First-principles data

| formula | space group | case | method | result | lab value |
|---|---|---|---|---|---|
| monoclinic HfO2(010) surface | P21/c | slab thickness = 10.3 Å | PBE | E_vac − E_CBM 1.73 eV | HfO2 (phase not stated): electron affinity = 2.5 eV |
| MoN | P63/mmc | neutral Va_Mo (site 1 of 2), Mo-rich limit, 32-atom supercell | r²SCAN | energy of formation 1.18 eV | - |